DFT results

tetragonal Ge2NiPtTi2 (P-4m2) / RPA@r2SCAN / E_mix (ref. TiPtGe and TiNiGe, both F-43m) 15.62 meV/atom